Simulation summary

We ran HSE06 on the (010) surface plane of Ba$_2$BiCu$_2$S$_5$ (space group C2/m) (6.0 Å film) and found that its electronic density of states near the Fermi level (within about 0.2 eV) is 0.421 states/eV per atom. When the (11$\bar{2}$0) surface plane of CNNb$_2$ (space group P3m1) (7.7 Å film) is calculated with PBEsol, the electronic density of states near the Fermi level (within about 0.2 eV) is 0.512 states/eV per atom.